Crystal	System	Method	Remark	Harmonic wavenumber [cm-1]
H/Si(001)-(2×1)	loss peak (mostly the Ge-H stretch of GeH2 bonded to two Si) in the infrared difference spectrum (after less before, reacting groups only, field normal to the surface, 20 cm-1 line width) of the step H* + H* → H2(g) (with one atom from each of two neighbouring top atoms that aren't dimerised (GeH-H and GeH-H); each site atom also has an outer H), 2.4 nm² cell	r2SCAN+rVV10	the product may have lower forms	2128